Computed values

According to HSE06 ΔSCF on r2SCAN geometries, the amorphous phase of In-Ga-Zn-O with 1:3:6 cation stoichiometry (no defects introduced) (remark: such values missed their lab check; a learned potential made the glass) has a shift in the mean O 1s − Ga 2p binding-energy difference vs. crystalline β-Ga2O3, averaged over 8 quenched samples of -0.22 eV, a change in mean BE(O 1s) − BE(Ga 2p), quenched minus crystalline β-Ga2O3, lowest of 8 quenched samples of -0.30 eV, a change in the average core-level binding-energy difference O 1s minus Ga 2p from crystalline β-Ga2O3, maximum among 8 quenched samples of -0.15 eV, a 1σ spread of the change in the mean binding energy difference (O 1s − Ga 2p) across 8 quenched samples of 0.05 eV, a shift of the mean BE(O 1s) − BE(In 3d) versus crystalline In2O3, averaged over 8 quenched samples of 0.19 eV and a shift in mean EB(O 1s) − EB(In 3d) with respect to crystalline In2O3, lowest of 8 quenched samples of 0.01 eV.
At the r2SCAN ΔSCF level, the amorphous phase of In-Ga-Zn-O with 5:1:3 cation stoichiometry (no defects introduced) (remark: such values missed their lab check; a learned potential made the glass) shows a shift in the mean O 1s − Ga 2p binding-energy difference vs. crystalline β-Ga2O3, averaged over 6 quenched samples of -0.39 eV, a change in mean BE(O 1s) − BE(Ga 2p), quenched minus crystalline β-Ga2O3, lowest of 6 quenched samples of -0.59 eV, a change in the average core-level binding-energy difference O 1s minus Ga 2p from crystalline β-Ga2O3, maximum among 6 quenched samples of -0.25 eV, a 1σ spread of the change in the mean binding energy difference (O 1s − Ga 2p) across 6 quenched samples of 0.12 eV, a shift of the mean BE(O 1s) − BE(In 3d) versus crystalline In2O3, averaged over 6 quenched samples of 0.01 eV and a shift in mean EB(O 1s) − EB(In 3d) with respect to crystalline In2O3, lowest of 6 quenched samples of -0.05 eV.